{"compound": "W on Ga's site with added H near the interface of amorphous Al2O3 on amorphous InGa3Zn2O8", "system": "6.3 Å into the amorphous InGa3Zn2O8 from interface 1", "method": "DFT (r2SCAN)", "remark": "one site in one model; includes a wider rearrangement of the stack; binding against interstitial H probably comes from the glass's unlike sites, not an attraction; an unsure charge correction; not checked against measurements", "binding energy (positive if bound) relative to interstitial H 5.5 Å into the amorphous InGa3Zn2O8 (Fermi level at mid-gap of amorphous InGa3Zn2O8) [eV]": 0.83}